Calculated properties

Within RPBE, Cl at the Σ3 (111)[1-10] symmetric tilt grain boundary in bcc W (one solute atom per 0.70 nm²) (remark: the same calculation in r2SCAN missed its lab check) is found to have a solute segregation energy to the lowest-energy site from a substitutional site in bulk W (negative if bound) of -2.00 eV.